DFT results

compound; symmetry; system; theory; remark; result
N2V3Zn; P63/mmc; -; GGA-PBEsol; -; heat of formation -0.88 eV atom⁻¹
GeSc4Se7; P-3m1; -; rev-vdW-DF2; -; V/N 23.8 Å3/atom
Cs2F5NbORb; I4mm; +2% (100) biaxial strain, out-of-plane dimension fixed; SevenNet-0 (machine-learned potential); -; "E_strained − E_unstrained 2.668 meV atom⁻¹; mean biaxial stress (tension positive) 0.904 GPa"
BiP3Y4; Pm-3m; -; SOGGA; -; "reflectance at 589 nm 37.87 %; RI at 589 nm 3.103; extinction coefficient k at 589 nm 1.773; RI at 193 nm 1.675; extinction coefficient k at 193 nm 2.149"
ordered MgS0.25Se0.75; Amm2; +3.6% (001) biaxial strain, out-of-plane dimension fixed; GGA-PBEsol; -; average electron effective mass 0.20 m₀
MnPt12Ti3; Im-3m; -; MACE-MPA-0 (machine-learned potential); -; "shear modulus (VRH average) 105.9 GPa; VRH Young's modulus 277.5 GPa; elastic stiffness constant C11 353.9 GPa; elastic stiffness constant C12 189.4 GPa; elastic stiffness constant C44 125.3 GPa; ν_VRH 0.311"
CoPt5; P4/mmm; -; DFT-LDA; doubtful: it includes the strain energy of another functional's geometry; heat of formation -0.02 eV atom⁻¹
Al2As6GaIn3; Cm; biaxial ε∥ = +1.2%, (001) plane; HSE; -; "photon energy at which the absorption coefficient reaches 10 μm⁻¹ 2.454 eV; reflectance at 589 nm 31.01 %; RI at 589 nm 3.499; extinction coefficient k at 589 nm 0.216; RI at 193 nm 1.797; extinction coefficient k at 193 nm 2.673"
C4H5N3O5; P-1; -; HISS; -; calculated smallest valence-to-conduction band gap at the same k-point 4.092 eV
ordered Cs0.5Na0.5Br; P4/nmm; biaxial ε∥ = +0.75%, (001) plane; PET-OMAD-S (machine-learned potential); -; V/N 38.0 Å3/atom
NSnZr3; Cmcm; -; HSE; -; heat of formation -1.13 eV atom⁻¹
AlBi2O6V; P4/mmm; -; SevenNet-0 (machine-learned potential); -; bulk modulus B 174 GPa
AgBr6CuIr; R3; -; HSE06+D3(BJ); -; net magnetic moment μ 0.11 Bohr magnetons per atom
Lu2Pt; Pnma; -; r²SCAN; -; V/N 23.2 Å3/atom
MnCdAl2; I4/mmm; -; GGA-PBEsol; not the ground state; "electronic DOS in a window of about ±0.2 eV centered on the Fermi energy 0.446 states/eV per atom; Fermi-surface average of vF 2.699 10⁵ m/s; highest spin moment of any atom 1.518 μ_B; magnetocrystalline anisotropy energy per unit volume (positive values favor an easy axis) -0.415 MJ/m³; μ_orb of the most magnetic element 0.027 μ_B"
Al3CoCu8Ti4; P4/mmm; biaxial ε∥ = -0.8%, (001) plane; PET-OMat-S (machine-learned potential); -; "E_strained − E_unstrained 0.277 meV atom⁻¹; mean biaxial stress (tension positive) -0.394 GPa"